Simulation summary

r2SCAN meta-GGA gives Cs2PoTeO6 [Fm-3m, No. 225] a density of 7.51 g/cm³, an energy above competing phases of 157 meV/atom and a cohesive energy of 3.53 eV/atom.
r2SCAN meta-GGA gives Pt9Ir3Tm4 [Pm-3m, No. 221] a density of 18.95 g/cm³, an energy above competing phases of 49 meV/atom and a states at Fermi level of 0.69 per eV per atom.
r2SCAN meta-GGA gives NiZnSi [P4/nmm] a density of 6.39 g/cm³, an energy above competing phases of 114 meV/atom, a cohesive energy of 3.83 eV/atom and a states at Fermi level of 0.47 per eV per atom.
r2SCAN meta-GGA gives Hf4Pb2C3 [P-6m2] (no spin) a density of 12.54 g/cm³, a cohesive energy of 6.80 eV/atom and a states at Fermi level of 0.239 per eV per atom.
DFT (PBEsol) gives Sn4YTe2 [P-3m1, No. 164] a density of 5.47 g/cm³, an energy above competing phases of 97 meV/atom and a states at Fermi level of 0.03 per eV per atom.
r2SCAN meta-GGA predicts that Cu3Au-type ZnPt3 has a density of 18.29 g/cm³, a cohesive energy of 4.99 eV/atom and a states at Fermi level of 0.908 per eV per atom.
r2SCAN meta-GGA gives lutetium orthoaluminate perovskite a density of 8.37 g/cm³, an energy above competing phases of 8 meV/atom and a cohesive energy of 6.90 eV/atom. When LuAlO3 (Pnma) is measured, the density is 8.34 g/cm³ (perovskite, single crystal).
r²SCAN+rVV10 gives Cs2NiTe3 [Cmcm] a density of 5.00 g/cm³, an energy above competing phases of 40 meV/atom and a cohesive energy of 3.09 eV/atom.
r2SCAN meta-GGA gives Y5N3Te3 [Cmcm] a density of 4.78 g/cm³, an energy above competing phases of 112 meV/atom and a cohesive energy of 5.53 eV/atom.
r2SCAN meta-GGA predicts that Ti7B4C5 [R-3m, No. 166] has a density of 4.77 g/cm³, an energy above competing phases of 13 meV/atom, a cohesive energy of 6.98 eV/atom and a states at Fermi level of 0.22 per eV per atom.
r²SCAN+rVV10 gives LaSr4SbTe2Se2 [R3m, No. 160] a density of 4.99 g/cm³, an energy above competing phases of 44 meV/atom and a cohesive energy of 4.55 eV/atom.
r²SCAN+rVV10 predicts that Ag2BeSiSe4 [I-4] has a density of 5.36 g/cm³, an energy above competing phases of 19 meV/atom and a cohesive energy of 3.70 eV/atom.